1. monoclinic Ca2ZrTeO6 (No. 4): HSE06 theoretical minimum direct energy gap 4.31 eV